First-principles data

When InS in P63mc is calculated with r²SCAN+rVV10, the net magnetic moment is 0.0 μB per atom.